DFT results

Formula; Symmetry; System; Functional; Average lattice thermal conductivity at 600 K from the Boltzmann transport equation with a machine-learned potential [W/m·K]; Lattice thermal conductivity along the most conductive direction at 600 K from the Boltzmann transport equation with a machine-learned potential [W/m·K]; Lowest directional lattice thermal conductivity at 600 K from the Boltzmann transport equation with a machine-learning interatomic potential [W/m·K]; κph anisotropy ratio (max/min, 600 K, MLFF + BTE); κL,avg (600 K, isotopically pure, BTE, MLIP) [W/m·K]; Mean frequency-normalised phonon linewidth at 600 K from MLIP-based Boltzmann transport [%]
BaCr2Si2O7; Pnma; temperature: 600; Boltzmann equation in PET-OMat, on a structure that the potential relaxed and DFT didn't; 1.38; 1.77; 0.96; 1.83; 1.39; 4.40